compound & space group & system & method & remark & result \\
\hline
reaction BH(OH$_2$)(g) → B(OH$_2$)(g) + H(g) & - & - & B2GP-PLYP-D3(BJ)//ωB97X-D3(BJ) & not checked against measurements; a structure keeps a stray imaginary mode; the neutral has a lower form & bond strength (BDE, 0 K) 3.53 eV \\
the gas-phase dissociative ionization e⁻ + SiH3(NCO) → SiH2(NCO) + H⁺ + 2 e⁻ & - & - & B2GP-PLYP-D3(BJ)//ωB97X-D3(BJ) & not checked against measurements & thermodynamic threshold (T = 0 K) 17.41 eV \\
pyridine adsorbed on Si(111), with one H on each top Si atom & - & coverage 0.87 per nm², intact & HSE06-D3//r2SCAN+rVV10 & not checked against measurements & E$_{ad}$ (negative values indicate attraction to the surface) -0.40 eV \\
polar orthorhombic (Pca21) HfO2 with Ca on 3.12% of the cation sites and compensating vacancies on 1.56% of the O sites & - & (111) film at -3% biaxial strain, one quasi-random Hf31CaO63 cell, lowest unconstrained path found for polarization reversal in 32 formula units & DFT (LDA) & not checked against measurements; the path passes a structure below both polar states & transition-state energy for polarization switching, relative to the initial polar state 23.2 meV per formula unit \\
SiC & P63mc & cleavage through a sheet of interstitial H in the (0001) plane, 4H polytype, 24.4 H per nm² or 2 per primitive cell of the plane, neutral cell, cut between atomic planes 1.89 Å apart, with Si outermost on one side and C on the other, with H in the crystal before cleaving & DFT-r2SCAN & the guests by themselves already part the crystal & q$_{Bader}$(H), lower of 2 distinct values -0.67 e; net Bader charge of hydrogen, the higher of its 2 different values 0.02 e; minimum H-C distance 1.101 angstrom; elongation along the sheet normal 3.12 angstrom; minimum H-Si distance 1.493 angstrom \\
rutile cell of 16 TiO$_2$ formula units in which 1 Mg and 2 Ta occupy Ti sites & - & minimum-energy configuration among those examined, no residual stress, sp. gr. Cm, rutile parent-cell axes (a ≤ b) & DFT (LDA) & the same calculation in r2SCAN+rVV10 missed its lab check; the rutile cell can't hold a distortion that may lower it; functionals disagree on how polar it is; the cell is polar, so this may be a frozen ferroelectric's response; undoped rutile TiO2 comes out much too soft & ω$_{soft}$ (E ∥ a) 134 cm-1; soft-mode frequency along the b axis 134 cm-1; frequency of the soft mode polarized along c 51 cm-1; soft-mode share of the a-axis lattice permittivity 0.27; soft-mode fraction of the ionic dielectric tensor component ε$_{ion}$,bb 0.27; ratio of the soft-mode dielectric strength to the ionic permittivity along c 0.65 \\
otherwise H-covered Ge(001)-2×1 & - & reaction Si2H6(g) → SiH3* + SiH3* (dissociative adsorption; SiH3 goes to the Ge atom and SiH3 to the Sn atom) at the two atoms of one dimer (bare Ge and bare Sn), 2.56 nm² cell & transition-state theory on rev-vdW-DF2//r2SCAN+rVV10 & r2SCAN+rVV10 missed its lab check on barriers & log10 of the reaction rate per free site in s⁻¹ from the gas at 1 Torr and 300 °C 0.7; log10 of the reaction rate per free site in s⁻¹ from the gas at 1 Torr and 400 °C 0.8; log10 of the reaction rate per free site in s⁻¹ from the gas at 1 Torr and 500 °C 0.9; log10 k (s⁻¹) for barrier crossing from the adsorbed state, 300 °C 8.1; log10 k (s⁻¹) for barrier crossing from the adsorbed state, 400 °C 8.7; log10 k (s⁻¹) for barrier crossing from the adsorbed state, 500 °C 9.1 \\
α-cristobalite SiO2(101) with 4.9 single silanols per nm² & - & band of the C-C stretch of CH bonded to two C and Hf (mixed with the bend of CH bonded to two C and Hf; C-C stretch of CH3 bonded to C; the 3rd highest in wavenumber of 3 such; 2 modes per cell) at the reacting site after the step O-H* + Hf(MeCp)2Me(OMe) → O-Hf(MeCp)2(OMe)* + CH4, 1.6 nm² cell & rev-vdW-DF2 & not checked against measurements; the product may have lower forms & integrated IR absorption intensity per cell, polarised along the surface normal 0.1 km/mol \\
reaction AsO$_2$(g) + e⁻ → AsO⁺(g) + O(g) + 2e⁻ & - & - & PBE0-D3(BJ)//ωB97X-D3(BJ) & not checked against measurements & thermodynamic threshold (T = 0 K) 12.10 eV \\
clean Al(111) & - & Br atom (bonded to Al of the surface) of reacted HBr (split into Br (on Al) and H (on Al)), adsorbate coverage of 0.91 per nm² & r2SCAN on r2SCAN+rVV10 geometries & other products may be lower & Bader effective charge of bromine in the ground state -0.78 e; Bader charge on Br in the core-hole state, including the charge of the hole -0.10 e; screening electrons gained by the adsorbate with the core hole (Bader count, which overstates charge transfer) 0.32 \\
AlH$_2$Cl on Al/Rh-terminated RhAl(110) & - & - & r2SCAN+rVV10//rev-vdW-DF2 & the same calculation in rev-vdW-DF2 missed its lab check & adsorption energy, with more negative values meaning stronger binding -3.63 eV; energy of formation from Al(s), HCl(g) and H$_2$(g) -3.73 eV \\
polar orthorhombic (Pca21) Hf0.5Zr0.5O2 with Ga on 6.25% of the cation sites and compensating vacancies on 1.56% of the O sites & - & (001) film at -3% biaxial strain, one quasi-random Hf15Zr15Ga2O63 cell & DFT (LDA) & not checked against measurements & direction-averaged clamped-strain static permittivity 22.8; through-thickness static dielectric constant at fixed strain 27.2; mean optical dielectric constant 5.30; static dielectric constant along the long a axis at fixed strain 18.8; b-axis static k value at fixed strain 22.5; κ along the polar axis c (static, fixed strain) 27.2 \\
a single Ru adatom on one layer of pseudomorphic Rh on Ru(0001) & - & - & r2SCAN+rVV10 & the added element's arrangement is assumed & d$_{min}$(adatom–Rh) at the saddle point of the lowest-energy hopping path 2.41 angstrom; z$_{TS}$ − z$_{top}$(clean) for the lowest-barrier hop 1.93 angstrom; Bader charge in the transition state (TS) of the easiest hop 0.24 e; magnitude of the adatom's Hirshfeld magnetic moment (spin only) at the easiest hop's transition state 2.60 μB \\
gas-phase dissociation Ru(NMe2)3 → Ru(NMe2)2 + NMe2 & - & - & PBE0-D3(BJ)//ωB97X-D3(BJ) & not checked against measurements & bond strength (BDE, 0 K) 2.98 eV \\
H-terminated Ge(110) (one H per surface Ge atom) & - & etch step (*Ge)(*GeH)2GeH + H2O(g) + H2O(g) → (*Ge)(*GeH)2Ge(OH) + H2(g) + H2O(g) (H2O replacing H, with a second H2O as the proton's relay), 1.36 nm² supercell & transition-state theory on HSE06-D3(BJ)//r2SCAN+rVV10 with a CCSD(T) cluster correction & r2SCAN+rVV10 missed its lab check on barriers & log₁₀ of the surface reaction rate constant k (s⁻¹) from the adsorbed state at 25 °C -24.3; log₁₀ of the surface reaction rate constant k (s⁻¹) from the adsorbed state at 250 °C -9.8; log₁₀ of the surface reaction rate constant k (s⁻¹) from the adsorbed state at 600 °C -2.2 \\
tetragonal (P4mm) BaTiO$_3$(001) sandwiched between RuO$_2$-terminated SrRuO$_3$(001) electrodes under short-circuit conditions & - & t$_{FE}$ = 17 cation layers, BaO-terminated, film strain ε$_{xx}$ = ε$_{yy}$ = -3%, cubic perovskite SrRuO$_3$ strained to the FE lattice, sharp interfaces, single domain & RPBE on r2SCAN+rVV10 geometries & the same calculation in HSE06 missed its lab check; sensitive to the k-mesh; sensitive to spin; carriers spilled into the film in r2SCAN+rVV10, so barriers and fields reflect a pinned band edge, not the interface & n-type SBH (polarization away from the interface) 1.06 eV; electron SBH at the interface on the head side of the polarization vector -0.24 eV; hole injection barrier at the electrode from which the polarization points away 0.90 eV; p-type SBH (polarization into the interface) 2.20 eV \\